Simulation summary

PBE run on ordered SrTe0.5Se0.5 [No. 123] (remark: doubtful: it includes the strain energy of another functional's geometry) finished: mixing energy relative to SrTe and SrSe in the Fm-3m structure = 38.42 meV per atom